compound	symmetry	system	theory	remark	result
4H-SiC	-	mercury replacing silicon, 4H polytype, charge +1, spin 3/2, on the hexagonal site of Si, about C3v symmetry, nucleus: Si with 4 C at 1.86 to 1.88 Å, 1.86 Å from the atom with the most spin, mean of 3 alike, the lower in isotropic coupling's size of 2 such	HSE06	-	net spin within the atom's Voronoi cell 0.008 electrons; s contribution to the site's PAW-sphere spin magnetisation -0.002 electrons; l = 1 component of the spin population in the atom's PAW sphere -0.004 electrons; d contribution to the site's PAW-sphere spin magnetisation 0.009 electrons
monoclinic ZrO2	-	calcium replacing zirconium complexed with carbon replacing oxygen, charge -1, spin 1/2, on the O site with 3 Zr at a mean 2.09 Å, about C1 symmetry, nucleus: Zr with 6 O at 2.05 to 2.31 Å and 1 C at 2.25 Å, 2.25 Å from the atom with the most spin	r²SCAN on HSE06 geometries	-	net spin within the atom's Voronoi cell 0.017 electrons
monoclinic HfO2	-	indium replacing hafnium complexed with fluorine replacing oxygen, charge -1, spin 1/2, on the O site with 3 Hf at a mean 2.08 Å, about C1 symmetry, nucleus: In with 6 O at 2.16 to 2.41 Å and 1 F at 2.28 Å, part of the defect and with the most spin	r²SCAN on HSE06 geometries	this charge is never the stable one	net spin within the atom's Voronoi cell 0.377 electrons
diamond cubic Si	#227	interstitial lithium atom complexed with gold on a lattice site, charge -1, spin 1/2, about C1 symmetry, nucleus: Si with 4 Si at 2.36 to 2.37 Å, 5.85 Å from the atom with the most spin	r²SCAN on HSE06 geometries	-	net spin within the atom's Voronoi cell 0.035 electrons